r²SCAN+rVV10 predicts that C22H32NiO4P2S4 in P-1 has an energy above hull of 132 meV/atom, a cohesive energy of 4.56 eV/atom and a density of 1.57 g/cm³.
r2SCAN meta-GGA gives YAg2O4 in C2/c a computed least direct gap of 0.57 eV.
r²SCAN+rVV10 predicts that DyAg(C2O4)(SO4)·H2O in C2/m has a density of 4.21 g/cm³.
r²SCAN+rVV10 gives Cs2(N3)Br in P4/mbm a nearest neighbours (N–N) of 1.18 Å, a nearest neighbours (Cs–N) of 3.20 Å and a nearest neighbours (Cs–Br) of 3.72 Å.
r²SCAN+rVV10 gives La4Bi2N in I4/mmm a magnetisation of 0.11 T and a spin polarisation at Fermi level of -17 %.
r²SCAN+rVV10 gives Ca6SbAs3 in Cmc21 a computed band gap of 1.14 eV.
r²SCAN+U+rVV10 gives Ti7Br16 in P21/c a mean Bader charge (Ti) of 1.56 e and a mean Bader charge (Br) of -0.68 e.
r2SCAN meta-GGA predicts that Tl3Al7S12 in P21 has an elastic constant (C11) of 47.8 GPa, an elastic constant (C12) of 13.4 GPa, an elastic constant (C13) of 13.1 GPa, an elastic constant (C22) of 45.5 GPa, an elastic constant (C23) of 17.4 GPa and an elastic constant (C33) of 44.5 GPa.
r²SCAN+rVV10 gives KAcSn2Cl8 in P-1 an electrons per atom (filled shells, K 3p) of 6.0, a band centre from the valence band top (filled shells, K 3p) of -11.96 eV, an electrons per atom (filled shells, Ac 6d) of 1.5, an electrons per atom (filled shells, Ac 5f) of 0.4, a band centre from the valence band top (filled shells, Ac 5f) of -1.96 eV and an electrons per atom (filled shells, Sn 5s) of 1.9.
r2SCAN meta-GGA predicts that BaTiGe2O7 in C2 has an electron effective mass of 8.30 electron masses.
r2SCAN meta-GGA predicts that SrIr3Al2 in P6/mmm has a nearest neighbours (Ir–Al) of 2.51 Å and a nearest neighbours (Sr–Al) of 3.26 Å.
r²SCAN+rVV10 gives C30H30HgN4 in P-1 an electron effective mass of 1.70 electron masses.
r2SCAN meta-GGA gives Cs3La(N3)6 in P-1 an electron mass (at 11° from [1−10]) of 21 m_e and an electron mass (at 8° from [11−1]) of 40 m_e.
r²SCAN+rVV10 gives Ba2ZnSi2S7 in C2/c an electron effective mass of 0.61 electron masses.
r2SCAN meta-GGA predicts that TaVMn2 in P4/mmm has a formation energy of -0.09 eV per atom.
r2SCAN meta-GGA gives La2Pd4InSi3 in P-4m2 a field gradient Vzz (La) of 6.02 ×10²¹ V/m², a field gradient's asymmetry (La) of 0.46, a quadrupole coupling size (La) of 30.0 MHz, a highest NQR line (La) of 6.28 MHz, a field gradient Vzz (In) of -9.97 ×10²¹ V/m² and a field gradient's asymmetry (In) of 0.00.